Simulation summary

Crystal & Space group & Functional & Result \\
\hline
ordered Sr$_{0.5}$Ca$_{0.5}$Ni$_5$ & Pmmm, orthorhombic & DFT (r2SCAN) & Ni 3d PDOS per atom integrated over occupied states 8.9; mean energy of the filled nickel 3d states measured from the Fermi level -1.86 eV \\
Zr5Pb3Sn & P63/mcm & DFT (r2SCAN) & shear modulus G 62.6 GPa; Young modulus 156 GPa; transverse contraction ratio 0.25; density 9.57 g/cm^3; K 104 GPa; universal anisotropy factor A$_U$ 0.05 \\